Simulation summary

VB₂O₄ (space group C2/c) by r²SCAN+U+rVV10 → theoretical density 4.07 g/cc, E_hull (compound itself excluded from the hull) -33 meV atom⁻¹
Y2CoRu3 (space group R-3m) by r2SCAN meta-GGA → theoretical density 8.72 g/cc, E_hull (compound itself excluded from the hull) 12 meV atom⁻¹, cohesion energy 5.57 eV per atom, density of states at the Fermi energy 0.66 per eV per atom
Ra₁₀(PO₄)₆S (space group P-3) by r2SCAN meta-GGA → theoretical density 6.31 g/cc, E_hull (compound itself excluded from the hull) 10 meV atom⁻¹, cohesion energy 5.61 eV per atom
GeSb₄S₇ (space group P-3m1) by r²SCAN+rVV10 → theoretical density 4.61 g/cc, E_hull (compound itself excluded from the hull) 87 meV atom⁻¹, cohesion energy 3.30 eV per atom
LaIr₂Zn₂ (space group P4/mmm) by r2SCAN meta-GGA → theoretical density 11.49 g/cc, E_hull (compound itself excluded from the hull) 40 meV atom⁻¹, cohesion energy 4.78 eV per atom, density of states at the Fermi energy 0.46 per eV per atom
high-pressure orthorhombic FeP₄ by r2SCAN meta-GGA → theoretical density 4.24 g/cc, E_hull (compound itself excluded from the hull) 27 meV atom⁻¹, cohesion energy 3.97 eV per atom; vs experiment: density = 4.22 g/cm³ (orthorhombic high-pressure (p), 298 K, X-ray density)
TiMo₄ (space group I4/m) by r2SCAN meta-GGA → theoretical density 9.19 g/cc, E_hull (compound itself excluded from the hull) 18 meV atom⁻¹, cohesion energy 5.56 eV per atom, density of states at the Fermi energy 0.59 per eV per atom
Sr3Ir(CN)3 (space group P63/m) by r2SCAN meta-GGA → theoretical density 4.78 g/cc, E_hull (compound itself excluded from the hull) -75 meV atom⁻¹, cohesion energy 5.75 eV per atom
NdCuSn (space group P6₃mc) by r2SCAN meta-GGA → theoretical density 7.78 g/cc, E_hull (compound itself excluded from the hull) -48 meV atom⁻¹, density of states at the Fermi energy 0.14 per eV per atom
Pt₂Te₃ (space group R-3m) by r²SCAN+rVV10 → theoretical density 10.70 g/cc, E_hull (compound itself excluded from the hull) -2 meV atom⁻¹, cohesion energy 4.37 eV per atom, density of states at the Fermi energy 0.26 per eV per atom
Sc4Se3S2 (space group C2/m) by r2SCAN meta-GGA → theoretical density 4.12 g/cc, E_hull (compound itself excluded from the hull) 37 meV atom⁻¹, cohesion energy 5.31 eV per atom, density of states at the Fermi energy 0.42 per eV per atom
AlSiS (space group R-3m) by r²SCAN+D4 → theoretical density 2.25 g/cc, E_hull (compound itself excluded from the hull) 23 meV atom⁻¹
Th₂Tl (space group I4/mcm) by r2SCAN meta-GGA → theoretical density 11.84 g/cc, E_hull (compound itself excluded from the hull) 3 meV atom⁻¹, cohesion energy 4.82 eV per atom, density of states at the Fermi energy 0.84 per eV per atom
Ba2Zn2Sb2O (space group P63/mmc) by r²SCAN+rVV10 → theoretical density 6.04 g/cc, E_hull (compound itself excluded from the hull) -60 meV atom⁻¹, cohesion energy 3.66 eV per atom
wurtzite InSb by r²SCAN+rVV10 → theoretical density 5.67 g/cc, E_hull (compound itself excluded from the hull) 9 meV atom⁻¹, cohesion energy 2.91 eV per atom; vs experiment: InSb (F-43m): cohesive energy = 523 kJ/mol; InSb (cubic, F-43m): density = 5.78 g/cm³
ordered Ta₀.₅Nb₁.₅InC (space group P3m1) by r2SCAN meta-GGA → theoretical density 9.40 g/cc, E_hull (compound itself excluded from the hull) 14 meV atom⁻¹, cohesion energy 6.42 eV per atom, density of states at the Fermi energy 0.41 per eV per atom
Y2O2Te (space group I4/mmm) by r2SCAN meta-GGA → theoretical density 5.84 g/cc, E_hull (compound itself excluded from the hull) -108 meV atom⁻¹, cohesion energy 6.49 eV per atom
MgFeTi₄O₁₀ (space group Amm2) by r²SCAN+U → theoretical density 3.89 g/cc, E_hull (compound itself excluded from the hull) 1 meV atom⁻¹; vs experiment: Mg0.5Fe0.5Ti2O5 (alloy, pseudobrookite, Cmcm): density = 3.904 g/cm³ (X-ray)
Ag₂InBS₄ (space group I-4) by r²SCAN+rVV10 → theoretical density 4.89 g/cc, E_hull (compound itself excluded from the hull) 13 meV atom⁻¹, cohesion energy 3.89 eV per atom
SrPt₅ (space group P6/mmm) by r²SCAN+rVV10 → theoretical density 15.95 g/cc, E_hull (compound itself excluded from the hull) -38 meV atom⁻¹, cohesion energy 5.99 eV per atom, density of states at the Fermi energy 0.49 per eV per atom; vs experiment: density = 16.14 g/cm³ (Cu5Ca type)
Tm₂Ta₃Si₄ (space group P2₁/c) by r2SCAN meta-GGA → theoretical density 10.56 g/cc, E_hull (compound itself excluded from the hull) -72 meV atom⁻¹, density of states at the Fermi energy 0.38 per eV per atom
Ca₂SnO₄ (space group Pbam) by r²SCAN+rVV10 → theoretical density 4.84 g/cc, E_hull (compound itself excluded from the hull) -24 meV atom⁻¹, cohesion energy 5.56 eV per atom
Sc₃Au (space group Cmcm) by DFT (PBEsol) → theoretical density 6.37 g/cc, E_hull (compound itself excluded from the hull) 74 meV atom⁻¹, density of states at the Fermi energy 1.42 per eV per atom
ZrSiTe (space group P4/nmm) by rev-vdW-DF2 → theoretical density 6.28 g/cc, E_hull (compound itself excluded from the hull) -48 meV atom⁻¹, density of states at the Fermi energy 0.16 per eV per atom; vs experiment: density = 6.309 g/cm³ (tetragonal, X-ray density from lattice parameters)
Ba₂Y₂Zn₈O₁₃ (space group P1) by r2SCAN meta-GGA → theoretical density 5.53 g/cc, E_hull (compound itself excluded from the hull) 45 meV atom⁻¹, cohesion energy 4.68 eV per atom
CePtGa (space group Pnma) by r²SCAN+rVV10 → theoretical density 10.97 g/cc, E_hull (compound itself excluded from the hull) -62 meV atom⁻¹, cohesion energy 5.58 eV per atom, density of states at the Fermi energy 1.07 per eV per atom
ordered LiMg₀.₅Cd₀.₅P (space group I-42d) by r2SCAN meta-GGA → theoretical density 3.21 g/cc, E_hull (compound itself excluded from the hull) -1 meV atom⁻¹, cohesion energy 2.85 eV per atom
PdSnS (space group P2₁3) by r2SCAN meta-GGA → theoretical density 7.25 g/cc, E_hull (compound itself excluded from the hull) -31 meV atom⁻¹, cohesion energy 3.95 eV per atom
LiCoSbO₄ (space group Imma) by r2SCAN meta-GGA → theoretical density 5.24 g/cc, E_hull (compound itself excluded from the hull) 36 meV atom⁻¹, cohesion energy 4.52 eV per atom
Mg₄MnTe₄Se (space group I-4) by r²SCAN+rVV10 → theoretical density 3.92 g/cc, E_hull (compound itself excluded from the hull) 21 meV atom⁻¹, cohesion energy 3.35 eV per atom
ordered Mg₀.₂₅Cd₀.₂₅Zn₀.₅O (space group I-42m) by r2SCAN meta-GGA → theoretical density 5.38 g/cc, E_hull (compound itself excluded from the hull) 71 meV atom⁻¹, cohesion energy 3.93 eV per atom
Pb2ZrTiO6 (space group R3) by r2SCAN meta-GGA → theoretical density 7.98 g/cc, E_hull (compound itself excluded from the hull) 31 meV atom⁻¹, cohesion energy 5.92 eV per atom